Calculations on HfNb$_3$Ru$_2$N$_6$ (space group P3m1, no. 156) with PET-OMAD-S (machine-learned potential) (remark: without LO-TO splitting) yield a highest phonon wavenumber at q = 0 (without LO–TO splitting) of 637 1/cm.
Calculations on CdSn$_2$Se$_2$Te (space group P3m1, no. 156) with DFT (r2SCAN) (remark: without LO-TO splitting) yield a highest phonon wavenumber at q = 0 (without LO–TO splitting) of 149 1/cm.